crystal; symmetry; functional; result
monoclinic Ta₂V₂C₃(201); C2/m, No. 12; r²SCAN; workfunction 3.77 eV
cubic ordered Ba₀.₇₅Sr₀.₂₅O; Pm-3m, No. 221; r2SCAN0; magnetic moment 0.00 μB per atom
NaCu3Sb2; P-3m1; r²SCAN; "calculated density 6.22 g cm⁻³; formation energy ΔEcp relative to the most competing phases 16 meV/atom; cohesion energy 3.12 eV atom⁻¹; DOS at EF 0.24 per eV per atom"
tetragonal Y₂Au₂Sn; P4₂/mnm, No. 136; r2SCAN+rVV10; "calculated density 9.97 g cm⁻³; formation energy ΔEcp relative to the most competing phases 28 meV/atom; cohesion energy 4.88 eV atom⁻¹; DOS at EF 0.32 per eV per atom"